Calculated properties

At the transition-state theory with Eckart tunneling on PBE0-D3(BJ)//ωB97X-D3(BJ) level, Co(CO)2(NO) + Si2H6 → Co(SiH3)2(CO)2(NO) (gas phase, oxidative addition) (remark: the same calculation in ωB97M-V missed its lab check on rates; spin-contaminated; overstated, as the saddle lies below the reactants; may be far slower at low pressure) shows a decadic logarithm of the reaction rate constant in cm³ per molecule per second at 100 °C in the high-pressure limit of -13.7, a decadic logarithm of the reaction rate constant in cm³ per molecule per second at 200 °C in the high-pressure limit of -14.0, a decadic logarithm of the reaction rate constant in cm³ per molecule per second at 300 °C in the high-pressure limit of -14.3 and a decadic logarithm of the reaction rate constant in cm³ per molecule per second at 400 °C in the high-pressure limit of -14.4.
At the HSE06 hybrid DFT level, the (Si_Hf + C_O) complex in m-hafnia (charge +3, spin 1/2, on the O site with 3 Hf at a mean 2.08 Å, about C1 symmetry, nucleus: Hf with 7 O at 2.04 to 2.42 Å, 3.2 Å from the atom with the most spin) (remark: the isotropic part lacks core polarization) shows an isotropic component of the ¹⁷⁷Hf hyperfine tensor of 41.9 MHz and a dipolar ¹⁷⁷Hf hyperfine coupling constant T (A∥ = a_iso + 2T) of 2.72 MHz.
According to DFT-LDA, wz-ZnO:Mg (25 at.% of cations) with Mg in unbroken [0001] columns (stress-free, Zn36Mg12O48 cell, single domain) (remark: the same calculation in r2SCAN+rVV10 missed its lab check) has a d33 of 13.4 pm/V, a d31 of -6.4 pm/V, a d15 of -12.6 pm/V and a film piezoelectric modulus d33,f under substrate clamping, along c of 6.44 pm/V.
At the LAK on r2SCAN geometries level, a Zn atom (bonded to 4 O; 2.27 Å from the defect) at an O vacancy holding two H (charge +2; as one H on metal and a hydroxyl; the missing O was bonded to 1 Ga and 2 Zn; nearest metals Ga at 1.8 Å, Zn at 1.9 Å, Zn at 2.9 Å, Ga at 3.3 Å and Zn at 3.4 Å) in amorphous multicomponent oxide with In, Ga and Zn cations in a mole ratio of 1:1:4 (remark: such values missed their lab check; a learned potential made the glass; the sign means little, as η is near 1) shows a nuclear quadrupole coupling constant C_Q of ⁶⁷Zn of 24.4 MHz.
At the r2SCAN+rVV10 level, the reaction Si-O + H2 → Si-H + H-O of one molecule with one Si-O bond in amorphous SiOCN network in which 11% of the atoms are hydrogen (simulation cell Si40O40N18C10H14) (at one 1.63 Å bond picked as typical, with the attacked Si bonded to 2 O, 1 N and 1 C, and the leaving O to 2 Si at an angle of 126° to the bond) (remark: the glass is a bond-switching model; the attacked bond doesn't fully break) shows a ZPE correction to the TS energy (relative to the gas-phase molecule and the empty glass) of 0.13 eV and a ΔZPE of reaction (vs. free molecule + bare glass) of 0.27 eV.
According to r2SCAN+rVV10, Mo(110), with half a layer of O in threefold hollows (2×1) has a work function Φ of 5.17 eV.
At the DD-r2SCAN level, a Ti_i center in gallium nitride (GaN) (in its lowest form at each charge) (remark: not checked against measurements) shows a relaxation volume in charge state +3 with the Fermi level at the valence band maximum of 16.1 Å³, a V_rel (q = +3, EF = CBM) of 34.2 Å³, a biaxial strain coefficient of the formation energy ((001) plane, tensile strain positive) in charge state +3, Fermi energy at the valence-band maximum of -420 meV/% and a first derivative of the defect formation energy with respect to tensile strain, [100] uniaxial stress, q = +3, Fermi level pinned at the top of the valence band of -141 meV/%.
According to r2SCAN meta-GGA, an O atom (bonded to 3 In and 1 Ga; 2.80 Å from the defect) at an O vacancy holding one H (charge +1; as H on metal; the missing O was bonded to 3 In and 1 Zn; nearest metals Zn at 2.0 Å, In at 2.0 Å, In at 2.7 Å, In at 3.1 Å and Ga at 3.3 Å) in amorphous InGaZnO4 cooled from the melt at 3 K/ps (remark: not checked against measurements; a learned potential made the glass; without the cell's charged background, about 0.2 eV higher per unit of positive charge; with the core hole its sign may differ) has an O 1s XPS binding energy shift (initial-state approximation) referenced to the mean of all O sites in the defect-free film of 0.41 eV and an initial-state ΔBE(O 1s) vs. the same atom without the defect of 0.03 eV.
At the PBEsol on r2SCAN+rVV10 geometries level, substitutional yttrium at the Hf site in the 180° polarization domain wall lying on (010) in Pca2_1 Hf0.5Zr0.5O2 (with the tetragonal pattern kept and the polar layers in register, cations ordered in planes that alternate along c, at -2% biaxial strain across the polar axis, charge -1, defect at (0, 0, 0) of the non-polar parent's cell, one defect per 53 Å² of wall) (remark: not checked against measurements; the periodic cell distorts the wall's potential step; a lower state, in which the wall leaves or distant rows reverse, isn't counted; uncorrected for its images' field, which can attract the wall) shows a defect–wall interaction energy, with attraction counted as positive of 0.330 eV.
At the RPBE//r2SCAN+rVV10 level, the etch step *NiF + *F → NiF2(g) (the Ni is an adatom, and takes F from the terrace) on F-covered NiAl(110) (9.7 F/nm² on the terrace) (0.92 nm² cell) (remark: not checked against measurements; its electronic state is in doubt; other bonds change too; the open-shell product is less sure) shows an energy change on desorption of the gaseous product of 2.76 eV.
At the HSE06 at r2SCAN's lattice level, C on Si's site next to Ge on Si's site in beta-Si3N4 [P63/m] (charge -1, C1 symmetry, local vibrational mode: the only one found about its light atoms, mostly of atoms other than the defect's C, in a phonon gap) (remark: its lab check passed, but had no case like this; the defect has a further local mode, which wasn't calculated) shows a harmonic vibrational frequency of 826 cm^-1.
According to r2SCAN meta-GGA, a Si dangling bond (three O back bonds) near the interface of SiO2 with the polar faces of 4H-SiC (4.6 Å into the amorphous SiO2 from interface 1, the Si face, (0001), of 4H-SiC against SiO2, total charge +1, reaction: Si-H + H on an anion → bare Si + H2) (remark: one path at one site in one model; the bonds that change differ from those named; only H's modes are counted; the same calculation in HSE06 missed its lab check) has a ZPE correction to the forward barrier (H) of -0.152 eV, a ZPE correction to Ea,fwd with D in place of H of -0.107 eV, a ZPVE correction to the reverse reaction barrier with H of 0.076 eV, a ZPE correction to the reverse activation energy (D) of 0.053 eV, a zero-point energy correction to the reaction energy, with hydrogen of -0.227 eV and a ZPE(final state) − ZPE(initial state), D isotope of -0.161 eV.
According to r2SCAN+rVV10, tetragonal (P42/nmc) ZrO2 with Gd on 6.25% of the cation sites, Ce on 3.12% of the cation sites and compensating vacancies on 1.56% of the O sites (stress-free, one quasi-random Zr29Gd2CeO63 cell) has a density of 6.263 g/cm3 and an effective frequency of the polar phonons of 228 cm^-1.
According to ωB97M-V/SMD//B3LYP-D4 with 12 explicit outer waters, the uncharged aqueous species [Ta(O2)(OH)3(H2O)2] (pentagonal bipyramidal, singlet, ligand bound by 2 O; ligand, in any protonation state: peroxide) has a total charge on the outer waters from IAO population analysis of 0.10 e.
At the r2SCAN on r2SCAN+rVV10 geometries level, an F atom (in F5W; bonded to W; one of 4 alike) of the adsorbed product of the step O-H* + WF6 → O-WF5* + HF on hydroxylated wurtzite ZnO(0001), with 5.6 bridging OH per nm² (coverage 0.92 per nm²) (remark: the slab has an unscreened polarization field; the product may have lower forms; less sure, as electrons probably drifted into a level that the hole pulls down) shows a Bader charge of F with the core hole (hole charge included) of 0.04 e and an adsorbate Bader electron gain in the core-hole state (overstates charge transfer) of 0.32.
According to ωB97M-V with measured sublimation enthalpies and rev-vdW-DF2's formation energy of the solid, the reaction 3 Al(N(CH3)2)3(g) + Sc(N(CH3)2)3(g) → Al3Sc(s) + 12 CH3NCH2(g) + 6 H2(g) (remark: this method missed its lab check) has a reaction enthalpy at 298 K of 14.85 eV.